DFT results

At the CHGNet 0.3.0 (machine-learned potential) level, GaGeSbSe4 (#119) (at p = 3 GPa) shows a volume of 23.7 A^3/atom.
According to PBEsol, Sn3C5 (#215) has a softest optical mode frequency at q = 0 (negative if unstable) of 145.7 cm^-1.
According to rSCAN, TaPtSe4 (#10) has a DOS within ~0.2 eV of EF of 0.536 states/eV per atom.
At the SevenNet-l3i5 (machine-learned potential) level, CaCuP (#194) shows a volume of 18.6 A^3/atom.